First-principles data

formula & space group & system & experiment & functional & remark & VBM depth below vacuum [eV] \\
\hline
hexagonal CsBr(10-10) & P6$_3$/mmc, #194 & 12.9 Å thick film & CsBr (Pm-3m): ionisation energy = 7.29 eV (photoelectric threshold) & DFT (r2SCAN) & - & 5.00 \\
cubic K$_2$Pt(111) & Fm-3m, #225 & 8.6 Å thick film & - & vdW-DF3-opt1 & - & 3.02 \\
Li$_2$TlCl$_3$ & - & (010)-oriented film, around 8 Å in thickness, indices relative to the ordered structure's axes, outermost Tl exchanged for In & - & DFT-LDA & - & 6.42 \\
GaAl4P4As & Imm2 & (100) surface, 7.8 Å film & - & r²SCAN+D3(BJ) & - & 5.88 \\
orthorhombic GaB$_2$As$_2$Sb(100) & Imm2, #44 & 3.5 Å thick film & - & DFT (PBEsol) & - & 5.04 \\
CaSnO$_3$ & - & (110)-oriented film, around 12 Å in thickness, indices relative to the ordered structure's axes, outermost Ca exchanged for Ba & - & PBEsol+D3(BJ) & doubtful: the cells may differ in a second way, such as a distortion that only some of them made, so their differences needn't come from the stated change & 4.16 \\
rhombohedral NiPbF$_6$(10-10) & R-3, #148 & 4.5 Å thick film & - & hybrid DFT (HSE06) & - & 9.79 \\
CsYbI3 & Pnma & (001) surface, 12.5 Å film & - & DFT (r2SCAN) & - & 3.58 \\
TiMo$_4$S$_8$Se$_2$ & - & atomically thin sheet & - & DFT (PBEsol) & doubtful & 5.77 \\
Li2HgHF6 & C2/m & (100) surface, 11.2 Å film & - & r²SCAN+SOC & - & 7.88 \\
BiSe2 & C2/m & sheet, 3 layers & - & HSEsol+SOC & - & 5.20 \\
rhombohedral MgHg$_3$Te$_4$(11-20) & R3m, #160 & 4.6 Å thick film & - & hybrid DFT (HSE06) & - & 5.65 \\